Calculated properties

compound; system; functional; remark; result
pseudomorphic Ta/Al(111); 2 monolayers; r²SCAN+rVV10; -; "electronic work function (EWF) 5.28 eV; minimum first-layer–substrate Al distance 2.85 Å; magnitude of the topmost atomic layer's Hirshfeld magnetic moment per atom (spin only) 0.00 μ_B; E_d − E_F of the surface layer 1.17 eV"
amorphous In-Ga-Zn oxide (In:Ga:Zn = 3:1:2); "Ga atom (bonded to 5 O; to 4 O without the defect; 3.86 Å from the defect) at interstitial H (charge -1; as H on metal; nearest metals Zn at 1.7 Å, Zn at 1.7 Å, In at 3.0 Å, In at 3.2 Å and Ga at 3.3 Å)"; LAK on r²SCAN geometries; "such values missed their lab check; a learned potential made the glass; the structure isn't a minimum in HSE06; usually not the lowest form at this charge; includes a lasting rearrangement of the glass"; nuclear quadrupole coupling constant C_Q of ⁷¹Ga -36.5 MHz